DFT results

crystal; case; theory; remark; result
Si dangling bond back-bonded to two Si and one O near the HfO2/Si(001) interface; 0.4 Å into the Si from interface 1, the upper (001) face of Si against HfO2, total charge 0, reaction: Si-H → H in one of that atom's back bonds; r²SCAN; "one path at one site in one model; the same calculation in HSE06 missed its lab check"; "forward barrier 1.83 eV; reverse barrier 0.04 eV; reaction energy (final less initial state) 1.79 eV"
O vacancy near the interface of SiO2 on Si0.75Ge0.25(001) strained to Si; 0.9 Å into the Si0.75Ge0.25 from interface 1, total charge 0, reaction: Si-Si + HCl → Si-Cl + H-Si; r²SCAN+rVV10; "one path at one site in one model; an end point may not be fully relaxed; more than one step, with one saddle converged; not checked against measurements"; "forward barrier 0.52 eV; reverse barrier 1.66 eV"
host Si-O bond close to the interface of an amorphous Y2O3 film on amorphous SiO2; 0.7 Å into the amorphous SiO2 from interface 1, total charge 0, reaction: among the atoms of Si-O + a free H atom, a step that breaks Y-O, Y-O and Si-O and forms Y-O, Y-O, Y-O and O-H; HSE06; "one path at one site in one model; a more direct path may be much lower; an end point may not be fully relaxed; may include a change elsewhere in the stack; not checked against measurements"; "forward barrier 1.06 eV; reverse barrier 1.72 eV"
oxygen vacancy near the a-La2O3/a-SiO2 interface; 5.9 Å into the amorphous SiO2 from interface 1, total charge 0, reaction: Si-Si + H2 → Si-H + H-Si; HSE06; "one path at one site in one model; not checked against measurements"; "forward barrier 1.99 eV; reverse barrier 2.59 eV; reaction energy (final less initial state) -0.60 eV"
regular O atom near the interface of amorphous SiO2 on rutile SnO2(101); 0.3 Å into the rutile SnO2 from interface 1, total charge +1, reaction: O-H → H on another O, sought towards the channel's middle; HSE06; "one path at one site in one model; the reactants have a lower arrangement; not checked against measurements"; "forward barrier 0.37 eV; reaction energy (final less initial state) -0.82 eV"
O vacancy near the o-HfO2(100)/a-SiO2 interface; 5.8 Å into the orthorhombic HfO2 from interface 1, total charge 0, reaction: among the atoms of the O vacancy + H2, a step that breaks Hf-H and forms Hf-H and Hf-H; RPBE; "one path at one site in one model; a more direct path may be much lower; the start was held apart, and is no minimum; a doubtful saddle; no saddle lies above both ends; not checked against measurements"; forward barrier 0.00 eV
interface-adjacent O vacancy in the Al2O3/In0.5Ga0.5As(001) heterostructure with a cation-terminated In0.5Ga0.5As surface; 1.0 Å into the amorphous Al2O3 from interface 1, the upper cation-terminated (001) face of In0.5Ga0.5As against Al2O3, total charge 0, reaction: the O vacancy + H2 → 2 H on its cations; HSE06; "one path at one site in one model; not checked against measurements"; "forward barrier 0.38 eV; reverse barrier 1.70 eV; reaction energy (final less initial state) -1.32 eV"
Si dangling bond with mixed back-bonding (two O, one Si) near SiO2-covered Si(111); 1.4 Å into the amorphous SiO2 from interface 1, total charge 0, reaction: Si-H + HF → Si-F + H2; RPBE; "one path at one site in one model; not checked against measurements"; forward barrier 0.97 eV
an O dangling bond (backed by two Al) near the interface of amorphous Al2O3 on monolayer WSe2; 1.3 Å into the amorphous Al2O3 from interface 1, total charge 0, reaction: O-H + H′2 → O-H′ + HH′; HSE06+D3(BJ); "one path at one site in one model; not checked against measurements"; "forward barrier 0.82 eV; reverse barrier 0.82 eV; reaction energy (final less initial state) 0.00 eV"
regular near-interface Si-N bond for nitrided SiO2 on polar-face 4H-SiC; 1.6 Å into the amorphous SiO2 from interface 1, the Si face, (0001), of 4H-SiC against nitrided SiO2, total charge 0, reaction: Si-N + H2 → Si-H + H-N; RPBE; "one path at one site in one model; may include a change elsewhere in the stack; not checked against measurements"; "forward barrier 2.40 eV; reverse barrier 1.29 eV; reaction energy (final less initial state) 1.11 eV"
Ge dangling bond bonded to two Si atoms and one Ge atom near the interface between SiO2 and fully relaxed Si0.5Ge0.5(001); 0.5 Å into the Si0.5Ge0.5 from interface 2, total charge 0, reaction: Ge• + HCl → Ge-Cl + H; RPBE; "one path at one site in one model; a route with other bond changes is lower; the released atom ends up bonded, not free; not checked against measurements"; "forward barrier 0.36 eV; reverse barrier 1.09 eV"
regular Si-O bond in the interfacial region of orthorhombic Hf0.5Zr0.5O2(100) on amorphous SiO2; 0.1 Å into the amorphous SiO2 from interface 2, total charge 0, reaction: among the atoms of Si-O + H2, a step that breaks Si-O and H-H and forms Zr-O, Si-H and O-H; r²SCAN+rVV10; "one path at one site in one model; a more direct path may be much lower; not checked against measurements"; "forward barrier 2.63 eV; reverse barrier 0.75 eV"
dangling bond of O3≡Ge• type near the Ge(001)/GeO2 interface; 3.7 Å into the amorphous GeO2 from interface 2, total charge 0, reaction: Ge-H + HCl → Ge-Cl + H2; HSE06; "one path at one site in one model; the reactants have a lower arrangement; not checked against measurements"; "forward barrier 2.51 eV; reaction energy (final less initial state) 0.46 eV"
near-interface V_O in a HfO2/SiO2/Si(110) heterostructure; 0.9 Å into the amorphous HfO2 from interface 2, the first interface of SiO2 with HfO2, total charge +1, reaction: H in the O vacancy → the vacancy + H on a nearby anion; r²SCAN; "one path at one site in one model; not checked against measurements"; forward barrier 3.17 eV
N dangling bond bonded to three Ga in the Al₂SiO₅/GaN(0001) interfacial region; 1.1 Å into the GaN from interface 2, the N face, (000-1), of GaN against Al2SiO5, total charge 0, reaction: N-H + H′2 → N-H′ + HH′; r²SCAN+rVV10; "one path at one site in one model; not checked against measurements"; "forward barrier 1.52 eV; reverse barrier 1.52 eV; reaction energy (final less initial state) 0.00 eV"
a regular Ga-O bond near the interface of amorphous SiO2 on β-Ga2O3(-201); 0.0 Å into the β-Ga2O3 from interface 1, total charge 0, reaction: Ga-O + HCl → Ga-Cl + H-O; r²SCAN+rVV10; "one path at one site in one model; the bonds that change differ from those named; not checked against measurements"; "forward barrier 1.40 eV; reverse barrier 1.58 eV; reaction energy (final less initial state) -0.18 eV"
a regular Si-O bond near the interface of Si4O5N2 on Si(001); 1.4 Å into the amorphous Si4O5N2 from interface 1, total charge 0, reaction: among the atoms of Si-O + H2, a step that breaks H-H and forms Si-H and O-H; r²SCAN+rVV10; "one path at one site in one model; a more direct path may be much lower; not checked against measurements"; forward barrier 2.78 eV
•C≡Si3 defect near the Al2O3/4H-SiC(0001) interface; 0.9 Å into the 4H-SiC from interface 2, the C face, (000-1), of 4H-SiC against Al2O3, total charge 0, reaction: C-H + H′2 → C-H′ + HH′; r²SCAN; "one path at one site in one model; the same calculation in HSE06 missed its lab check"; "forward barrier 1.51 eV; reverse barrier 1.51 eV; reaction energy (final less initial state) -0.01 eV"
Ge dangling bond bonded to two Si atoms and one Ge atom near the interface between SiO2 and fully relaxed Si0.25Ge0.75(001); 0.9 Å into the Si0.25Ge0.75 from interface 1, total charge 0, reaction: Ge-H + H′2 → Ge-H′ + HH′; RPBE; "one path at one site in one model; the same calculation in HSE06 missed its lab check"; forward barrier 2.95 eV
a Ga dangling bond (backed by three N) near the interface of SiO2 on the polar faces of GaN; 0.7 Å into the GaN from interface 1, the Ga face, (0001), of GaN against SiO2, total charge 0, reaction: among the atoms of Ga• + H2S, a step that breaks Ga-O, Ga-O and S-H and forms Ga-H and Ga-S; RPBE; "one path at one site in one model; a more direct path may be much lower; the top is that of the reactants' approach, before the bond breaks; not checked against measurements"; "forward barrier 0.55 eV; reverse barrier 1.58 eV"
near-interfacial As-centered dangling bond (back-bond atoms: 2 Ga) in Al2O3-covered, As-terminated GaAs(001); 0.7 Å into the GaAs from interface 1, the upper As-terminated (001) face of GaAs against Al2O3, total charge 0, reaction: among the atoms of As• + NH3, a step that breaks As-As, Al-N and N-H and forms As-N, As-H and Al-N; r²SCAN; "one path at one site in one model; a more direct path may be much lower; not checked against measurements"; "forward barrier 2.59 eV; reverse barrier 1.84 eV"
oxygen vacancy near the a-Al2O3/a-SiO2 interface; 0.9 Å into the amorphous SiO2 from interface 1, total charge 0, reaction: Si-Si + HF → Si-F + H-Si; HISS; "one path at one site in one model; not checked against measurements"; "forward barrier 2.04 eV; reverse barrier 2.04 eV; reaction energy (final less initial state) 0.00 eV"
near-interface V_N, Si3N4 on the polar faces of Al0.25Ga0.75N; 5.9 Å into the Al0.25Ga0.75N from interface 2, the N face, (000-1), of Al0.25Ga0.75N against Si3N4, total charge +1, reaction: the N vacancy + H2 → 2 H on its cations; HSE06; "one path at one site in one model; the start is hardly a minimum; not checked against measurements"; "forward barrier 0.01 eV; reaction energy (final less initial state) -2.16 eV"
onefold-coordinated O atom bonded to a single Hf near the interface of amorphous HfO2 on monolayer WS2; 1.4 Å into the amorphous HfO2 from interface 1, total charge 0, reaction: O-H → bare O + H on a nearby anion; HISS; "one path at one site in one model; not checked against measurements"; forward barrier 0.84 eV
an O vacancy near the interface of SiO2 on the polar faces of Al0.25Ga0.75N; 3.0 Å into the amorphous SiO2 from interface 1, the metal face, (0001), of Al0.25Ga0.75N against SiO2, total charge 0, reaction: Si-Si + H2 → Si-H + H-Si; RPBE; "one path at one site in one model; not checked against measurements"; "forward barrier 0.68 eV; reverse barrier 1.56 eV; reaction energy (final less initial state) -0.88 eV"
unsaturated bond on a Ge atom bonded to three other Ge atoms, close to the interface of Al2O3 on Ge(001); 0.7 Å into the Ge from interface 1, the upper (001) face of Ge against Al2O3, total charge 0, reaction: Ge-H → H in one of that atom's back bonds; r²SCAN; "one path at one site in one model; a route with other bond changes is lower; not checked against measurements"; "forward barrier 0.99 eV; reverse barrier 0.47 eV"
oxygen vacancy near the a-La2O3/a-HfO2 interface; 0.5 Å into the amorphous La2O3 from interface 1, total charge +2, reaction: among the atoms of H in the O vacancy + H on a nearby anion, a step that breaks La-O, La-O, La-O, La-O, La-H, Hf-O, Hf-H and O-H and forms La-H, La-O, La-O, La-O, La-H, La-H, O-H, Hf-O and Hf-H; HISS; "one path at one site in one model; a more direct path may be much lower; may include a change elsewhere in the stack; the reactants have a lower arrangement; not checked against measurements"; forward barrier 1.13 eV
Ge dangling bond back-bonded to two Ge and one O near the SiO2/Ge(001) interface; 0.6 Å into the Ge from interface 1, total charge 0, reaction: Ge• + HCl → Ge-Cl + H; RPBE; "one path at one site in one model; a route with other bond changes is lower; the released atom ends up bonded, not free; an end point may not be fully relaxed; may include a change elsewhere in the stack; more than one step, with one saddle converged; the path dips below its start; not checked against measurements"; forward barrier 1.02 eV
Si dangling bond back-bonded to one Ge, one O and one Si near the interface of HfO2/SiO2 on Si0.5Ge0.5(001) pseudomorphically strained to Si; 0.7 Å into the Si0.5Ge0.5 from interface 1, the upper (001) face of Si0.5Ge0.5 against SiO2, total charge 0, reaction: among the atoms of Si• + H2S, a step that breaks Ge-Si, Hf-S and S-H and forms Si-H and Si-S; r²SCAN+rVV10; "one path at one site in one model; a more direct path may be much lower; not checked against measurements"; "forward barrier 1.89 eV; reverse barrier 1.83 eV"
near-interface indium dangling bond (backed by two phosphorus atoms and one oxygen atom) in a stack of Al2O3 on indium-terminated InP(001); 0.4 Å into the InP from interface 2, the lower cation-terminated (001) face of InP against Al2O3, total charge 0, reaction: In-H + H′2 → In-H′ + HH′; r²SCAN; "one path at one site in one model; not checked against measurements"; forward barrier 0.63 eV
an N dangling bond (backed by two Si) near the interface of Si3N4 on Si(001); 0.0 Å into the Si from interface 2, total charge -1, reaction: N-H + H in a bond of the channel → bare N + H2; r²SCAN; "one path at one site in one model; the bonds that change differ from those named; not checked against measurements"; forward barrier 1.19 eV
a Ge dangling bond (backed by two Ge and one O) near the interface of HfO2 on Ge(001); 0.4 Å into the Ge from interface 2, the lower (001) face of Ge against HfO2, total charge 0, reaction: Ge-H + H′2 → Ge-H′ + HH′; RPBE; "one path at one site in one model; an end point may not be fully relaxed; more than one step, with one saddle converged; the path dips below its start; not checked against measurements"; forward barrier 0.51 eV